Computed values

Within G0W0@ωB97X-D3(BJ)//ωB97X-D3(BJ), gaseous CoCp(thf) (name: (cyclopentadienyl)(tetrahydrofuran)cobalt) (remark: not checked against measurements) is found to have a binding energy of the occupied level numbered 7 from the HOMO, degenerate sets counted once of 9.0 eV, a binding energy of the occupied level numbered 8 from the HOMO, degenerate sets counted once of 9.1 eV, a binding energy of the occupied level numbered 9 from the HOMO, degenerate sets counted once of 11.2 eV, a binding energy of the occupied level numbered 10 from the HOMO, degenerate sets counted once of 11.2 eV, a binding energy of the occupied level numbered 11 from the HOMO, degenerate sets counted once of 12.0 eV and a binding energy of the occupied level numbered 12 from the HOMO, degenerate sets counted once of 12.5 eV.
The band of the C-C stretch of CH bonded to two C and Hf (the lower in wavenumber of 2 such; 2 modes per cell) at the reacting site before the step O-Hf(C5H5)2Cl* + H2O → O-Hf(C5H5)2(OH)* + HCl (earlier: HfCp2Cl2 binds at O-H and loses Cl as HCl) on α-cristobalite SiO2(101) with 4.9 single silanols per nm² (1.6 nm² cell) was studied in PBEsol (remark: not checked against measurements), where its absolute IR intensity A per cell (E-field perpendicular to the surface) equals 1.5 km/mol.
Zn2SnO4 (P4122) with 6.25% Mo substitution for Zn (1.5×10²¹ cm⁻³) (neutral dopant in a periodic supercell, site coordinated by 6 O, undoped r2SCAN lattice parameters, without SOC) was studied in HSE06 on r2SCAN geometries (remark: not checked against measurements), where its relative band velocity at E_F (doped/undoped, with the dopant-array band-folding correction) equals 0.99, its Fermi-surface spectral weight of the unfolded band equals 97 %, its Mo-projected weight of the band at E_F equals 1.7 % and its Fermi-surface band character from the original atom on the dopant site, before substitution equals 1.1 %.
Within DD-r2SCAN, a Pd atom occupying a Zr lattice site in baddeleyite (zirconia) (net spin moment: 2 μB for charge +2, 1 μB for charge +1, metastable defect configuration for charge +1) (remark: the same atoms are lower as another defect; such values missed their lab check) is found to have an energy released on relaxing charge state +2 from the equilibrium geometry of charge state +1 to its own of 1.03 eV, a dimensionless Huang–Rhys coupling constant S for the defect relaxing in charge state +2 from its charge +1 geometry of 29, an effective phonon energy at charge +2, +2/+1 configuration coordinate of 30 meV, an energy released on relaxing charge state +1 from the equilibrium geometry of charge state +2 to its own of 0.99 eV, a dimensionless Huang–Rhys coupling constant S for the defect relaxing in charge state +1 from its charge +2 geometry of 26 and an effective phonon energy at charge +1, +2/+1 configuration coordinate of 31 meV.
Within r2SCAN+rVV10, a freestanding (110)-oriented rutile GeO2 (P42/mnm) film 6 cation layers thick (2×1 surface cell, unpassivated surfaces, 2 Y_Ge and 1 V_O per 36 Å² supercell, dopants in the central layers of the slab) (remark: not checked against measurements) is found to have an avg. effective CN of Y of 6.8, a mean Y bond distance of 2.323 Å, a ⟨q_Bader⟩ of Y of 2.30 e, an Y–Y NN distance of 4.47 Å, a nearest oxygen vacancy–yttrium distance of 1.32 Å and a mean bond-vector change far from the dopant atoms of 0.06 Å.
the gas-phase dissociation ScCl2(NiPr2)⁻ → ScCl(NiPr2)⁻ (rearranged) + Cl was studied in ωB97M-V//ωB97X-D3(BJ) (remark: not checked against measurements), where its dissociation energy (T = 0 K) equals 5.59 eV.
An O atom (bonded to 2 In and 2 Ga at 1.96 to 2.16 Å) in amorphous In-Ga-O with In:Ga = 1:2 (melt-quench model no. 8, without defects) was studied in LAK on r2SCAN geometries (remark: such values missed their lab check; a learned potential made the glass; the sign means little, as η is near 1), where its ¹⁷O quadrupolar coupling constant C_Q equals -1.51 MHz.
Within transition-state theory on r2SCAN+rVV10, the reaction Si-O + NH3 → Si-NH2 + H-O of one molecule with one Si-O bond in amorphous-phase HfSiO4 (Si–O scission at a site chosen as representative, 1.59 Å bond, target Si bound to 4 O, leaving-group O shared by 1 Si and 1 Hf with a bridging angle of 157°) (remark: not checked against measurements; a learned potential made the glass; other bonds change too; the search is unsure in glasses with a metal; the attacked bond doesn't fully break; a higher saddle may lie on the way; no tunnelling or back reaction) is found to have a lg r at 400 °C (reaction frequency r per bond in s⁻¹, gas uptake equilibrated at 1 bar) of -10.9 and a lg r at 900 °C (reaction frequency r per bond in s⁻¹, gas uptake equilibrated at 1 bar) of -1.3.
A Pt atom occupying an In lattice site in ordered In0.25Al0.75P in P-43m (ordered alloy) was studied in r2SCAN with HSE06 band edges (remark: a charge may not be stable), where its most positive thermodynamically stable charge state equals 2 e.
Within DD-PBE0 on r2SCAN geometries, an interstitial Ni in organosilicate glass (SiCOH) where methyl groups number one-third of the Si atoms (average of the lowest-energy sites of the cells) (remark: not checked against measurements; the glass is a bond-switching model) is found to have a (2+/1+) thermodynamic transition level above the valence band edge of 4.02 eV and a (1+/1-) thermodynamic transition level above the valence band edge of 7.15 eV.
Cleavage along a (111) plane doped with Zn at Ir sites in iridium in Fm-3m (Zn coverage 3.91 atoms nm⁻² or 1 per 4 primitive 1×1 cells, no net cell charge, cleavage through a 2.22 Å interlayer gap) was studied in PBEsol on rescaled r2SCAN geometries (remark: the same calculation in r2SCAN missed its lab check), where its change in relaxed work of separation per Zn atom (bulk-to-surface segregation energy, negative if embrittling) equals -0.34 eV and its relative change in relaxed W_sep vs. the pure crystal equals -4.1 %.
Within optB88-vdW//rev-vdW-DF2, cyclo[CH(SiH3)CHCHCHCH] on the Ni/Si-terminated NiSi (010) facet (axis convention b < a < c) (remark: the same calculation in rev-vdW-DF2 missed its lab check) is found to have an E_ads (negative if bound) of -2.46 eV and a formation energy E_f with respect to gaseous SiH4, CH4 and H2 of 3.50 eV.
Within LAK on r2SCAN geometries, an O atom (bonded to 2 In and 2 Ga; 2.82 Å from the defect) at interstitial H (charge +1; as a hydroxyl; nearest metals In at 2.5 Å, Ga at 2.5 Å, In at 2.6 Å, In at 2.7 Å and Zn at 2.8 Å) in amorphous multicomponent oxide with In, Ga and Zn cations in a mole ratio of 3:1:2 (remark: such values missed their lab check; a learned potential made the glass) is found to have a ¹⁷O quadrupolar coupling constant C_Q of -1.68 MHz.
Within HSE06, a Mo atom occupying an In lattice site paired with an Al atom occupying an In lattice site in bixbyite indium oxide in Ia-3 (charge +2, spin 1/2, on the In site with 6 O at a mean 2.18 Å and the In site with 6 O at a mean 2.19 Å, about C1 symmetry, nucleus: In with 6 O at 2.15 to 2.42 Å, 3.43 Å from the atom with the most spin) (remark: rough, as it's sensitive to the k-mesh; the isotropic part lacks core polarization) is found to have an isotropic hyperfine coupling constant a_iso for ¹¹⁵In of 45.5 MHz and a ¹¹⁵In dipolar hyperfine coupling T (A∥ = A_iso + 2T) of 0.91 MHz.
Within r2SCAN, a Si-on-C antisite defect paired with a P atom occupying a C lattice site in 4H-silicon carbide (4H polytype, charge +1, Cs symmetry, local vibrational mode: the 2nd highest of 3, in a phonon gap) (remark: its lab check passed, but had no case like this) is found to have a Δω_harm (²⁸Si→³⁰Si at defect Si) of -10.2 cm^-1.
A Ga atom (bonded to 4 O; to 5 O without the defect; 3.04 Å from the defect) at interstitial H (charge +1; as a hydroxyl; nearest metals Ga at 2.3 Å, Zn at 2.5 Å, Ga at 2.7 Å, In at 2.7 Å and Ga at 3.0 Å) in amorphous multicomponent oxide with In, Ga and Zn cations in a mole ratio of 3:2:1 was studied in LAK on r2SCAN geometries (remark: such values missed their lab check; a learned potential made the glass; the sign means little, as η is near 1), where its NQCC C_Q for Ga-71 equals -16.3 MHz.
The etch step (*N)2SiF2 + H(g) → (*N)SiF2• + *NH (H• breaking the Si-N back bond, from the N side; once the site has reacted with 1 HF; the site also has a dative bond to *NH2) on β-phase Si3N4(0001) with mixed surface termination, 6.0 NH2 plus 6.0 NH per nm² (surface unit cell of 1.50 nm²) was studied in RPBE//r2SCAN+rVV10 (remark: r2SCAN+rVV10 missed its lab check on barriers; semilocal DFT tends to lower or remove radicals' barriers), where its E(TS) − E(adsorbed state) equals 0.57 eV.
Within rev-vdW-DF2, a single Al adatom on bare rutile TiO2(110) (remark: the same calculation in r2SCAN+rVV10 missed its lab check on barriers; the adatom is metastable, as it's lower once it enters or rearranges the surface; depends on the slab's thickness) is found to have a minimum activation energy for surface diffusion by hopping of 0.440 eV and a hopping barrier in the direction with the second-lowest diffusion barrier of 1.802 eV.
Si–N bond cleavage in Si(NHSiH3)2F-NHSiH3 (silicon nitride cluster model) via acid hydrolysis with aqueous H3O⁺ (associative attack at 1 molar etchant, with 3 more water molecules included explicitly) was studied in r2SCAN-D4/SMD//B3LYP-D4 (remark: this method missed its lab check; in ωB97M-V/SMD it lies below a neighboring minimum, so is no barrier from that side), where its TS2 free energy referenced to the free reactants (H-transfer step, T = 25 °C) equals 23.0 kJ mol⁻¹ and its G(TS3, H transfer) − G(isolated reactants) at 25 °C equals 18.1 kJ mol⁻¹.
The band of the S-H stretch of weakly hydrogen-bonded SH bonded to Si and Zn (one mode per cell) at the reacting site after the step S-H* + SiMe3(NMe2) → S-SiMe3* + HNMe2 on ZnS(110) (B3 structure) with a partially dissociated H2S layer (1:1 with surface Zn, one-third present as SH + H) (1.2 nm² supercell) was studied in rev-vdW-DF2 (remark: not checked against measurements; the product may have lower forms), where its absolute IR intensity A per cell (E-field perpendicular to the surface) equals 6.6 km/mol.
Hf on C's site in C in Fd-3m (in its lowest form at each charge) was studied in r2SCAN, where its lowest eigenvalue of the elastic dipole tensor in charge state +1, with the Fermi level at the VBM (positive for lattice expansion) equals 25.6 eV, its elastic dipole P_mid (intermediate eigenvalue, positive for outward expansion of the crystal), charge +1, E_F = VBM equals 47.4 eV and its highest principal component of the elastic dipole tensor, P_max (charge state +1, Fermi level at the valence band maximum, positive for expansion of the host) equals 61.5 eV.
Within ωB97M-V/C-PCM//B3LYP-D4, the breaking of the In-N bond in a cluster model of InN, In(OH)F(H2O)-NHIn(OH)2(H2O), on reaction with H3PO4 in the aqueous phase (3 extra explicit H2O, [etchant] = 1 M, incoming ligand coordinates to the metal first) (remark: this method missed its lab check; the change with temperature is unreliable; the metal has fewer neighbors than in many solids, so may react far more easily than its film; the metal may hold too few waters; ωB97M-V's barriers on metals are below measured ones; forms with a further bridge, which can be much lower, were left out) is found to have a log10 k (Eyring, per bond, k in s⁻¹, 80 °C, 1 M etchant) of 1.3 and a log10 k (Eyring, per bond, k in s⁻¹, 160 °C, 1 M etchant) of 3.3.
Br on O's site in beta-Ga2O3 in C2/m (charge +1, on the O site with 3 Ga at 1.84 to 1.94 Å) was studied in r2SCAN (remark: such values missed their lab check, which had only other elements), where its initial-state Ga 2p BE shift vs. pristine bulk (one atom at 2.4 Å from the defect center, lower-valued of 2 distinct environments there) equals 0.77 eV, its initial-state Ga 2p core-level binding energy shift relative to the pristine crystal for an atom 2.4 Å from the defect center (higher value of 2 inequivalent site types at that distance) equals 1.17 eV, its initial-state ΔBE(Ga 2p) vs. defect-free crystal (single atom at r = 2.5 Å from defect center) equals 0.77 eV and its Ga 2p binding-energy shift from the defect-free crystal in the initial-state approximation (average of 2 atoms 3.1 Å from the defect center) equals 0.36 eV.
Within DD-RSH-CAM, a Mg interstitial in cubic lanthanum oxide (remark: this charge state isn't settled) is found to have a nearest-neighbour distance d_NN of Mg (neighbour: O), charge +2 of 1.92 Å.
Within PBEsol, the band of the antisymmetric Hf-O stretch of O bonded to three Hf (mixed with the skeletal bend at Hf bonded to six O; skeletal bend at Hf bonded to seven O; the higher in wavenumber of 2 such; one mode per cell) at the reacting site before the step O-H* + O-HfCl3* → (O)2HfCl2* + HCl (earlier: HfCl4 binds at O-H and loses Cl as HCl; one surface proton had also moved) on hydroxylated (001) face of monoclinic-phase HfO2 with bridge-bonded OH at an areal density of 7.6 nm⁻² (1.1 nm² supercell) is found to have an average length of the bonds undergoing the stretching vibration of 2.097 Å.
Within RPBE on rescaled r2SCAN geometries, Ar trapped at a vacancy in Al in Fm-3m (vacancies in equilibrium, under 1 bar of Ar, if no compound forms) (remark: not checked against measurements) is found to have a common logarithm of the equilibrium Ar-to-host atom ratio in solid solution at 100 °C of -76.6, a common logarithm of the equilibrium Ar-to-host atom ratio in solid solution at 400 °C of -45.3 and a common logarithm of the equilibrium Ar-to-host atom ratio in solid solution at 800 °C of -30.8.
Within rev-vdW-DF2//r2SCAN+rVV10, the reaction Ga(CH3)3(g) → Ga(CH3)2* + CH3* (dissociative adsorption; Ga(CH3)2 goes to the As atom and CH3 to the Ga atom) at two bonded surface atoms (bare Ga and bare As) on clean GaAs(110), strained by −3.0% in its plane (1.27 nm² cell) (remark: not checked against measurements) is found to have an E_ads before reaction (negative = bound) of -0.70 eV and a product energy referenced to the separated reactants of -1.06 eV.
Within r2SCAN with semicore states, an O atom (bonded to 4 In at 2.04 to 2.32 Å) in amorphous In-Ga-O with In:Ga = 3:1 (melt-quench model no. 8, without defects) (remark: such values missed their lab check; a learned potential made the glass) is found to have a ¹⁷O quadrupolar coupling constant C_Q of -3.26 MHz.
Within r2SCAN, an added hydrogen atom in amorphous Ti47N33O20 (single supercell, lowest-energy position, d(Ti) = 1.80, 1.82, 1.93 Å) (remark: a learned potential made the glass) is found to have a Bader atomic charge q(H) of -0.60 e, an estimated hydrogen partial volume v_H of 2.2 Å^3, a ΔM on H incorporation of 0.04 Bohr magnetons and a largest displacement of any host atom (here O) of 0.16 Å.
diffusion of N toward the bulk at the Al/Ni-terminated NiAl(110) surface (5.7 nitrogen adatoms per square nanometer (4 per cell), all left on the surface but the most weakly bound, which moves from its best buried site no deeper than 2.15 Å to its best site 2.15 to 4.3 Å deep) was studied in BEEF-vdW + harmonic transition-state theory on rescaled rev-vdW-DF2 geometries and vibrations (remark: not checked against measurements), where its log10 of the rate coefficient in 1/s at 200 °C equals 12.0, its log10 of the rate coefficient in 1/s at 300 °C equals 12.2 and its log10 of the rate coefficient in 1/s at 400 °C equals 12.3.
A N atom occupying an O lattice site paired with a Li atom occupying a Zn lattice site in zincite (zinc oxide) (charge -1, spin 1/2, about C3v symmetry, nucleus: Zn with 1 N at 1.93 Å and 3 O at 1.98 to 2.02 Å, 1.93 Å from the atom with the most spin, mean of 3 alike) was studied in r2SCAN on HSE06 geometries, where its zinc-67 nuclear quadrupole coupling constant (NQCC) equals -17.9 MHz and its atomic spin population (Voronoi partitioning) equals 0.015 electrons.
a Ge dangling bond (backed by three O) near the interface of GeO2 on Ge(001) (3.7 Å into the amorphous GeO2 from interface 2, total charge 0, reaction: Ge• + H2O → Ge-OH + H) was studied in HSE06 + transition-state theory with a kT/h prefactor (remark: one path at one site in one model; the released atom ends up bonded, not free; the reactants have a lower arrangement; not checked against measurements), where its log10 k_f (k_f in s⁻¹, ZPE-corrected) at 125 °C equals -6.1 and its log10 k_f (k_f in s⁻¹, ZPE-corrected) at 400 °C equals 1.9.